First-principles data

Within r2SCAN+rVV10, PtNiCu3Al5 in P4mm is found to have a cell volume per atom of 12.9 Å3/atom.

trigonal Nb₂TaSiC₄ in P3m1 (P3m1 configuration, 40% heteroatomic pairs) was studied in DFT-HSE06, where its theoretical band gap Eg equals 0.00 eV.

Within DFT-r2SCAN, CdZn3O4 in R-3m is found to have a cell volume per atom of 10.6 Å3/atom.

cubic SnInAg in F-43m (at the lattice parameters of CuInSn) was studied in DFT-r2SCAN, where its average DOS within approximately ±0.2 eV of the Fermi level equals 0.305 states/eV per atom, its average Fermi velocity equals 12.43 10⁵ m/s, its isotropic shear modulus μ (Hill approximation) equals 17.84 GPa, its E_Hill equals 51.09 GPa, its C11 equals 146.1 GPa and its C12 equals 113.8 GPa.

Within DFT-r2SCAN, RuCoSi in P4/nmm (-1.5% biaxial strain in the (001) plane) is found to have an average DOS within approximately ±0.2 eV of the Fermi level of 0.720 states/eV per atom, a spin polarization near EF of -5.66 % and a largest local magnetic moment (spin contribution) of 1.036 μB.

tetragonal RuMoV₆ in P4/mmm was studied in DFT-PBEsol, where its cell volume per atom equals 13.2 Å3/atom.

cubic In₂CaO₄ in Fd-3m was studied in DFT-HSE06, where its ν (Hill average) equals 0.357, its speed of sound (longitudinal, polycrystalline) equals 5.968 km s⁻¹, its speed of sound (shear waves, polycrystal) equals 2.811 km s⁻¹ and its θD from elastic constants equals 388.1 K.

orthorhombic CuFeNb₃ in Fmmm (biaxial ε∥ = -0.75%, (001) plane) was studied in DFT-r2SCAN, where its cell parameter a equals 5.230 angstrom, its b-axis lattice constant equals 8.440 angstrom, its cell parameter along the c axis equals 14.32 angstrom, its crystallographic density Dx equals 8.364 g/cm^3, its mean NN distance equals 2.456 angstrom and its shortest Nb–X distance (X in the first shell) equals 2.484 angstrom.

WInO4 in P-3m1 was studied in DFT-r2SCAN (remark: doubtful), where its hole conductivity effective mass (directional harmonic mean) equals 3.145 mₑ.

Within DFT-HSE06, monoclinic CrTeBr in C2/m (remark: doubtful) is found to have a hole conductivity effective mass (directional harmonic mean) of 0.549 mₑ.

orthorhombic Pd₃ZrSi₅ in Imm2 was studied in DFT-PBEsol, where its ΔEf equals -0.37 eV per atom.

Within DFT (LDA), tetragonal AlMo₂Nb₃ in P4/mmm (remark: doubtful: it includes the strain energy of another functional's geometry) is found to have a ΔEf of -0.15 eV per atom.

Within DSH, orthorhombic MgSO in Imm2 is found to have a theoretical smallest valence-to-conduction band gap at the same k-point of 3.803 eV.

orthorhombic InHf₃P in Cmcm (+1.6% uniaxial deformation along [010]) was studied in HISS, where its theoretical band gap Eg equals 0.00 eV.

orthorhombic CuPAsN in I2₁2₁2₁ was studied in DFT-r2SCAN, where its theoretical band gap Eg equals 0.00 eV.

tetragonal Ag₂CaSi₂ in I4/mmm (biaxial ε∥ = -1.2%, (100) plane) was studied in DFT-r2SCAN, where its average DOS within approximately ±0.2 eV of the Fermi level equals 0.264 states/eV per atom, its elastic strain energy equals 3.078 meV/atom and its average in-plane stress (tensile positive) equals -2.239 GPa.

Within MACE-MPA-0 (machine-learned potential), FeZn6Ga6 in C2/m (remark: doubtful: it relaxed to a cell whose proportions differ from the given one's by over 8%) is found to have an isotropic shear modulus μ (Hill approximation) of 21.63 GPa, an E_Hill of 58.34 GPa, a ν (Hill average) of 0.349, a speed of sound (longitudinal, polycrystalline) of 3.658 km s⁻¹, a speed of sound (shear waves, polycrystal) of 1.763 km s⁻¹ and a θD from elastic constants of 234.6 K.

trigonal Al₂B₂P₃As in P3m1 was studied in RPA@r2SCAN, where its ΔEf equals -0.27 eV per atom.

Within MEAM (force field), orthorhombic FeCr₂ in Fmmm is found to have an isotropic shear modulus μ (Hill approximation) of 95.25 GPa, an E_Hill of 244.2 GPa, a ν (Hill average) of 0.282, a speed of sound (longitudinal, polycrystalline) of 6.491 km s⁻¹, a speed of sound (shear waves, polycrystal) of 3.577 km s⁻¹ and a θD from elastic constants of 520.1 K.

Within DFT-r2SCAN, orthorhombic HfSi₃C₄ in Amm2 (chemically ordered, Amm2) is found to have a cell volume per atom of 11.7 Å3/atom.

Within N12, Co2RhAl4 in R-3m is found to have an average DOS within approximately ±0.2 eV of the Fermi level of 0.603 states/eV per atom.

monoclinic C₆H₁₄S₅ in C2 (external pressure of 3 GPa) was studied in DSH, where its theoretical smallest valence-to-conduction band gap at the same k-point equals 6.287 eV.

Within PET-MAD-S 1.6 (machine-learned potential), rhombohedral Al₂Ga₂N₃Sb in R3m is found to have a wavenumber of the lowest-lying optical phonon at the Brillouin zone centre (negative if imaginary) of 43.97 cm⁻¹.

orthorhombic Ni₆RhMn in Fmmm was studied in GAM (remark: doubtful: it includes the strain energy of another functional's geometry), where its ΔEf equals -0.04 eV per atom.

cubic InLa₆Se₈ in Fm-3m was studied in DFT-r2SCAN (remark: without LO-TO splitting), where its ω_max(Γ) equals 178 cm⁻¹.

Within DFT-r2SCAN, tetragonal Pd₉FeTi₂ in P4/mmm (shear strain of +4.5% between the [001] and [100] directions) is found to have an average DOS within approximately ±0.4 eV of the Fermi level of 0.478 states/eV per atom, a spin polarization near EF of -18.53 % and a largest local magnetic moment (spin contribution) of 3.561 μB.

cubic Fe₇LaO₁₂ in Im-3 was studied in DFT-PBEsol (remark: doubtful), where its largest local magnetic moment (spin contribution) equals 2.604 μB.

Within DFT-HSE06, Ag2GeSiTe4 in Fmm2 (+2% uniaxial strain along [001]) is found to have a theoretical band gap Eg of 0.64 eV.

Hf2ZrGeS8 in Cmmm was studied in rSCAN, where its theoretical band gap Eg equals 0.00 eV.

tetragonal WLuBa₂O₆ in P4/mmm ([100] axis strained by +2%, remaining dimensions unchanged) was studied in DFT-r2SCAN, where its average DOS within approximately ±0.2 eV of the Fermi level equals 0.208 states/eV per atom, its elastic strain energy equals 3.853 meV/atom and its uniaxial stress (tension positive) equals 4.811 GPa.

monoclinic C₇H₄Cl₂O in P2₁ (biaxial ε∥ = -3%, (001) plane) was studied in r2SCAN+D3(BJ), where its elastic strain energy equals 0.971 meV/atom and its average in-plane stress (tensile positive) equals -0.464 GPa.

As measured, GeS (orthorhombic, Pnma) has a band gap of 1.65 eV (direct). GeS in P21/m was studied in DFT-HSE06, where its theoretical band gap Eg equals 0.41 eV.